r2SCAN+D3(BJ) predicts that NbWSSe3 (space group P3m1, No. 156) (+0.8% biaxial strain in the (0001) plane) (remark: without LO-TO splitting) has a highest-frequency Γ mode without LO–TO splitting of 380 cm^-1.
r2SCAN gives SnGeO4 (space group Cmmm, No. 65) a formation enthalpy of -1.83 eV/atom.
EAM (force field) gives MgTiAuCu (space group F-43m, No. 216) a bulk modulus B0 of 121 GPa.
Stillinger-Weber (force field) gives Cd3SeTe2 (space group Pmm2, No. 25) a mean atomic volume of 31.8 Å^3/atom.